DFT (PBEsol) gives neutral V_Ni (site 2 of 5) in tetragonal ordered Ni₇Ga₀.₅Al₀.₅ (P4/mmm) (32-atom cell) an average outward relaxation of the first-neighbor shell around the defect of -0.027 Å and a greatest distance moved by any host atom of 0.037 Å.
r2SCAN+D3(BJ) predicts that a neutral O vacancy in HgO (C2/c) (36-atom cell) has an average outward relaxation of the first-neighbor shell around the defect of -0.294 Å and a greatest distance moved by any host atom of 0.367 Å.